DFT results

## amorphous InGaZnO4 (cooled at 3 K/ps), O atom (bonded to 1 In, 1 Ga and 1 Zn; 3.73 Å from the defect) at an O vacancy holding one H (charge -1; as H on metal; the missing O was bonded to 3 In; nearest metals In at 1.6 Å, In at 2.1 Å, In at 2.2 Å, Ga at 2.9 Å and Ga at 3.5 Å)
HSE06 on r2SCAN geometries results
remark: such values missed their lab check; a learned potential made the glass; metals trap two of the electrons, and in HSE06 such forms are almost never as stable as charge +1
C_Q (e²qQ/h) of ¹⁷O: -4.50 MHz